Compound & System & Functional & Remark & Si-Si bond length (min) [Å] & Largest bonded Si–Si distance [Å] & Si–Hf bond length to the adsorbate [Å] \\
\hline
Si(100)-(2×1):H with H–Si–Si–H dimers & surface Si atom (bonded to 3 Si, and to Hf of the adsorbate; 0.1 Å above the adsorbate-free surface's top heavy atom) beside the adsorbed product of the step Si-H* + HfI4 → Si-HfI3* + HI, coverage 0.85 per nm² & r²SCAN+rVV10 & the product may have lower forms & 2.37 & 2.43 & 2.65 \\